DFT results

[PBE+U] CoNa₂O₆Si₂ (Fdd2): magnetic moment per atom = 0.27 μB per atom
[HSE06@PBE] cubic zinc sulfide, at p = 3 GPa: calculated E_gap = 3.34 eV [experiment: ZnS (sphalerite, F-43m) at ambient pressure: band gap 3.6 eV]
[DFT (r2SCAN)] rock-salt RbBr (Fm-3m), +2% biaxial strain in the (001) plane, other dimensions held: directional harmonic mean hole mass ⟨1/m_h*⟩⁻¹ = 1.502 mₑ
[DFT (PBEsol)] CoGeNiSi (P2₁/m), (010)-plane biaxial strain: -1%: N(E) within ~0.2 eV of E_F = 0.359 states/eV per atom, strain energy = 1.096 meV per atom, mean biaxial stress (tension positive) = -1.263 GPa